Q: What does rev-vdW-DF2 give for substitutional Sc at a site 3.7 Å below the Rh(100) surface?
A: The h_Sc above the clean-surface top atomic plane is -3.73 angstrom, the deviation of the scandium atom from the regular lattice position is 0.01 angstrom, the distance from the scandium atom to its nearest rhodium neighbor is 2.72 angstrom, the Bader effective charge of Sc is 1.43 e and the max. host atom displacement is 0.08 angstrom.

Q: What does rev-vdW-DF2 give for the Al₃Ti(110) slab with one Sc atom substituted at the Ti site 4.0 Å below its Al-terminated surface?
A: The h_Sc above the clean-surface top atomic plane is -3.95 angstrom, the deviation of the scandium atom from the regular lattice position is 0.07 angstrom, the distance from the scandium atom to its nearest aluminum neighbor is 2.76 angstrom, the Bader effective charge of Sc is 1.12 e and the max. host atom displacement is 0.18 angstrom.

Q: What does rev-vdW-DF2 give for scandium replacing one host atom in the outermost plane of the molybdenum (100) surface (remark: run without spin, though it may be magnetic)?
A: The h_Sc above the clean-surface top atomic plane is 0.42 angstrom, the deviation of the scandium atom from the regular lattice position is 0.50 angstrom, the distance from the scandium atom to its nearest molybdenum neighbor is 2.87 angstrom, the Bader effective charge of Sc is 1.19 e and the max. host atom displacement is 0.17 angstrom.

Q: What does rev-vdW-DF2 give for Sc_Si in ZrSi₂(021) (Si termination, depth 5.6 Å) (axes labelled so that c < a < b, relaxed Sc sits off its lattice site)?
A: The h_Sc above the clean-surface top atomic plane is -5.94 angstrom, the deviation of the scandium atom from the regular lattice position is 0.96 angstrom, the distance from the scandium atom to its nearest silicon neighbor is 2.77 angstrom, the distance from the scandium atom to its nearest zirconium neighbor is 2.81 angstrom, the Bader effective charge of Sc is 1.07 e and the max. host atom displacement is 0.40 angstrom.

Q: What does rev-vdW-DF2 give for the Si/Ti-terminated C54-TiSi₂(131) surface with one top-plane Ti atom replaced by Sc (c > b > a cell setting)?
A: The h_Sc above the clean-surface top atomic plane is 0.21 angstrom, the deviation of the scandium atom from the regular lattice position is 0.26 angstrom, the distance from the scandium atom to its nearest silicon neighbor is 2.67 angstrom, the distance from the scandium atom to its nearest titanium neighbor is 3.24 angstrom, the Bader effective charge of Sc is 1.33 e and the max. host atom displacement is 0.10 angstrom.